First-principles data

Compound  System  Method  Remark  Quadrupole coupling C_Q of ¹⁷O [MHz]  Field-gradient asymmetry η
amorphous phase of InGaZnO4 (3 K/ps quench)  O atom (bonded to 1 In, 1 Ga and 1 Zn; 3.20 Å from the defect) at interstitial H (charge -1; as a hydroxyl; nearest metals Ga at 2.3 Å, Ga at 2.5 Å, In at 2.7 Å, In at 2.9 Å and Ga at 2.9 Å)  r2SCAN  such values missed their lab check; a learned potential made the glass; it may ionize in a larger cell; metals trap two of the electrons, and in HSE06 such forms are almost never as stable as charge +1; includes a lasting rearrangement of the glass  4.67  0.86